DFT results

Task: estimate the PET-OMAD-S (machine-learned potential) result for ordered ScTa0.5Nb0.5N2 [P3m1, no. 156] (P3m1 configuration, 20% heteroatomic pairs).
Answer: relative energy taking the P-6m2 atomic ordering with 40% unlike-species pairs as zero 165.6 meV per atom